Compound	Space group	System	Theory	Remark	Result
2H-WSe2	-	Vac(W)–Vac(W) pair, 2H polytype, at the measured lattice, charge 0, atom: Se with 2 Se at 2.49 to 2.59 Å and 1 W at 2.51 Å, bonded to the defect's own Se	r2SCAN meta-GGA	-	ground-state Bader charge of Se -0.11 e; shift in the QTAIM atomic charge of Se from its value in the defect-free crystal 0.43 e
bare W(110)	-	reaction C6H9* + H2O → hexyne + OH* at a full inhibitor layer of 3-hexyne (bound by hexyne → C6H9* + ½ H2; 3.4 per nm²), 1.48 nm² cell	r²SCAN+rVV10	this method missed its lab check on layers' densities and losses	Ea from the adsorbed state 0.20 eV; ΔE‡ relative to the separated reactants -0.24 eV; reaction energy to the adsorbed products, relative to the separated reactants -1.15 eV; reaction energy from the separated reactants to the separated products 2.38 eV; reaction energy for desorption of the gaseous product 3.53 eV
transition structure for gas-phase silyl-group transfer between Al(CH3)2Cl and Si2H6 to form Al(SiH3)(CH3)Cl and SiH3CH3	-	on the singlet potential energy surface	ωB97X-D3(BJ)	-	abs(ν_imag) 348 cm^-1; length of the extra aluminum-silicon bond connecting the two reaction partners 2.57 Å; Al-Si Mayer bond order (extra bond between the reactants) 0.35; Hirshfeld charge of the first reactant fragment -0.04 e
pyridine adsorbed on amorphous SiO2 with 4.1 OH per nm²	-	molecular adsorption, coverage 0.69 nm⁻²	RPBE-D3//r²SCAN+rVV10	the same calculation in r2SCAN+rVV10 missed its lab check; one small patch, and a learned potential made the glass; the surface is metastable, as it has a lower form	binding energy to the surface (negative if bound) -1.18 eV
the reaction cyclo[CH(CH2CH3)CH2CH2CH2CH2CH2]* → cyclo[C(CH2CH3)CH2CH2CH2CH2CH2]* + H* on Ru(10-15)	-	-	harmonic transition-state theory on r²SCAN+rVV10//rev-vdW-DF2	the same calculation in rev-vdW-DF2 missed its lab check on barriers	decadic logarithm of the forward rate coefficient in s⁻¹ at 200 °C 7.3; decadic logarithm of the forward rate coefficient in s⁻¹ at 300 °C 8.2; decadic logarithm of the forward rate coefficient in s⁻¹ at 400 °C 8.9; log10 of the reverse rate constant in s⁻¹ at 300 °C, per site at unit coverages 4.9; log10 of the reactive uptake coefficient per gas-surface collision at T = 300 °C 0.0
the gas-phase ion-pair formation e⁻ + ZnMe2(py) → ZnMe(py)⁺ + CH3⁻ + e⁻	-	py: pyridine	ωB97M-V//ωB97X-D3(BJ)	not checked against measurements	thermodynamic threshold (T = 0 K) 7.70 eV
AlN(10-10), with one NH2 on each top Al and one H on each top N	-	band of the antisymmetric N-H stretch of weakly hydrogen-bonded NH2 bonded to Al (4 modes per cell) at the reacting site before the step N-H* + Hf(NMe2)4 → N-Hf(NMe2)3* + HNMe2, 0.9 nm² cell	rev-vdW-DF2	-	intensity-weighted harmonic frequency ΣI_iω_i/ΣI_i 3444 cm^-1
CH2NH* → CHNH* + H* on Ni(111)	-	-	harmonic transition-state theory on r²SCAN+rVV10//rev-vdW-DF2	the same calculation in rev-vdW-DF2 missed its lab check on barriers	decadic logarithm of the forward rate coefficient in s⁻¹ at 200 °C 10.9; decadic logarithm of the forward rate coefficient in s⁻¹ at 300 °C 11.3; decadic logarithm of the forward rate coefficient in s⁻¹ at 400 °C 11.6; log10 of the reverse rate constant in s⁻¹ at 300 °C, per site at unit coverages 7.8; log10 of the reactive uptake coefficient per gas-surface collision at T = 300 °C 0.0
B4 AlN with 8.33% P occupancy of the anion site	-	relaxed lattice, Al48P4N44 simulation cell, single ferroelectric domain	r²SCAN+rVV10	not checked against measurements	stiffness tensor element c11 367 GPa; stiffness tensor element c12 133 GPa; stiffness tensor element c13 97 GPa; stiffness tensor element c33 359 GPa; stiffness tensor element c44 109 GPa
TiN	Fm-3m	pulled along [100] under a steady isostatic pressure of 4 GPa, otherwise free to deform, stress and strain zeroed after pressurization	r2SCAN meta-GGA	not checked against measurements; in r2SCAN an instability sets in before the peak	ideal tensile strength σ_ideal at the first Cauchy stress maximum 37.3 GPa; nominal tensile strain at the stress maximum 15 %
bare, unpassivated (10-10) GaN	-	surface Ga atom (bonded to 3 N, and to Cl of the adsorbate; level with the adsorbate-free surface's top heavy atom) beside reacted MoO2Cl2 (split into ClMoO2 (on Ga and N) and Cl (on Ga)), adsorbed at a surface density of 1.01 × 10¹⁴ per cm²	r²SCAN+rVV10	other products may be lower	length of the shortest gallium–nitrogen bond 1.90 Å; max. Ga-N bond distance 1.99 Å; d(Ga–Cl_ads) 2.21 Å
(2×1)-reconstructed Si(100) carrying one H on every dimer atom	-	etch step (*Si)2(*SiH)GeH + HCl(g) → (*Si)2GeHCl + *SiH2 (HCl breaking the Ge-Si dimer bond; Ge in place of the reacting Si atom), in-plane supercell area: 1.18 nm2	r²SCAN+rVV10	-	equilibrium length of the newly formed Ge-Cl bond in the optimized product structure 2.18 Å; equilibrium length of the newly formed Si-H bond in the optimized product structure 1.48 Å
gas-phase electron-impact dissociative ionization GeH2Br2 + e⁻ → H⁺ + GeHBr2 + 2e⁻	-	-	r²SCAN-D4//ωB97X-D3(BJ)	not checked against measurements	thermodynamic threshold (T = 0 K) 16.78 eV
Σ11 [1-10] (441)_1/(-2-25)_2 asymmetric tilt boundary in an fcc Ir bicrystal	-	-	RPBE	not checked against measurements	work of separation of the interface 3.77 J/m^2
the aqueous cleavage of the Si-Si bond of SiH(SiH3)2-SiH3 (a cluster model of silicon) by water (helped by NH3)	-	3 further explicit waters, etchant at 1 mol/L, associative path	ωB97M-V/SMD//B3LYP-D4	this method missed its lab check; the change with temperature is unreliable	effective activation Gibbs energy at 80 °C (maximum rise above the lowest preceding minimum, reactants included) 112.3 kJ/mol; common logarithm of the transition-state theory (TST) rate per bond per second in 1 molar etchant at 80 °C -3.7
complex of added F and an N dangling bond (two Si nearest neighbors) in the vicinity of the Si4O5N2/Si(001) interface	-	z = 4.5 Å into amorphous Si4O5N2, with z = 0 at interface 2	HSE06 hybrid DFT	one site in one model; the site was built around H, so may be tight; a lower structure may be missing; not checked against measurements	binding energy Eb referenced to an isolated F atom, positive for a bound state, with the defect charge unchanged at 0 2.84 eV; E_bind (isolated F atom reference, EF = E_VBM(Si), > 0 if bound) 2.50 eV; BE relative to gas-phase atomic F (EF = (EC + EV)/2 of Si, positive = favorable binding) 1.93 eV; Eb vs. free F atom (EF = EC of Si, positive if bound) 1.37 eV
bare (100) face of TiN vs. amorphous SiO2 with 4.1 OH per nm²	-	initial uptake of bis(tert-butylimido)bis(dimethylamido)molybdenum after the inhibitor trimethoxy(propyl)silane (100 Pa; a layer with a one-molecule gap in each cell wherever it stays), precursor pressure of 10 Pa	transition-state theory on r²SCAN+rVV10 (no better than guessing on published processes)	this method missed its lab check on sticking probabilities; first steps on ideal surfaces, not a film's selectivity; one patch of a glass that a learned potential made; the slab has a lower form; this approach missed its lab check on selectivity; uptake on SiO2 may be too high; uptake on TiN(100) may be too high	log₁₀ of the uptake-rate ratio of TiN(100) to SiO2 at 250 °C 0.0; log₁₀ of the uptake-rate ratio of TiN(100) to SiO2 at 350 °C 0.0
reaction Rh(acac)(CO)2(g) + Al(CH3)3(g) → RhAl(s) + CH3CCC(CH3)O(g) + C2H2(g) + 3 CO(g) + 4 H2(g)	-	acac: acetylacetonate	rev-vdW-DF2	this method missed its lab check, putting depositions too far uphill	reaction energy without zero-point or thermal corrections 6.34 eV; ΔrG at 200 °C, pi = 1 bar for every gas 0.96 eV; ΔrG at 300 °C, pi = 1 bar for every gas 0.04 eV; ΔrG at 400 °C, pi = 1 bar for every gas -0.89 eV
bare Cu(111)	-	tetrakis(dimethylamido)molybdenum adsorbed, 0.88 nm² cell	r²SCAN+rVV10	crowded by its periodic images	adsorption energy of the intact molecule, negative when bound -1.84 eV
gaseous [BBr3]2	-	-	PBE0-D3(BJ)	-	permanent dipole moment 0.06 D; highest occupied molecular orbital (HOMO) energy -8.24 eV; calculated HOMO-LUMO energy gap 6.12 eV; zero-point correction 32.2 kJ/mol; standard absolute molar entropy, 298 K 510 J/(mol K); harmonic wavenumber of the most intense infrared absorption 836 cm^-1
rutile-type TiO2 with 2 substitutional Al on the Ti sublattice and 1 vacancy on the O sublattice per 8-formula-unit cell	-	min-energy config. found, (110) film, 50% of full strain to MoO2 lattice, SG Cm, ideal rutile axes, a ≤ b	DFT (PBEsol)	the same calculation in PBEsol on the r2SCAN+rVV10 structure missed its lab check	aa component of the electronic dielectric tensor 5.47; optical dielectric constant along the b axis 5.47; high-frequency dielectric constant along c 6.54
hydroxylated (0001) surface of wurtzite ZnO with 5.6 bridging OH groups per nm²	-	N atom (in C6H18N3Sn; bonded to 2 C and Sn, and to Zn of the surface; one of 2 alike) of the adsorbed product of the step O-H* + Sn(NMe2)4 → O-Sn(NMe2)3* + HNMe2, adsorbed at a surface density of 0.92 × 10¹⁴ per cm²	r²SCAN+rVV10	the slab has an unscreened polarization field; the product may have lower forms	interatomic distance between bonded N and C atoms 1.47 Å; interatomic distance between bonded N and Sn atoms 2.24 Å; N–Zn bond length to the surface 2.28 Å; vertical offset Δz from the highest non-H atom of the pre-adsorption surface 1.3 Å
S substituting for Mo at the (114)[1-10] symmetric tilt grain boundary in C11b MoSi2	-	one solute atom per 0.81 nm²	r2SCAN meta-GGA	not checked against measurements; the host has moments that may be an artifact; the fracture surfaces are metastable	free-surface minus interface segregation energy per solute atom (Rice-Wang, negative = embrittling), with the most stable site on either fracture surface -4.50 eV; change in work of separation per unit area (solute at its most stable site on either fracture surface) -0.89 J/m^2; ΔE_seg,surf vs substitutional site in bulk MoSi2, most stable site on either fracture surface, negative if bound -6.86 eV
gas-phase dissociative electron attachment e⁻ + SnCl3(NEtMe) → SnCl2(NEtMe)⁻ + Cl	-	-	B2GP-PLYP-D3(BJ)//ωB97X-D3(BJ)	not checked against measurements	thermodynamic threshold (T = 0 K) 0.14 eV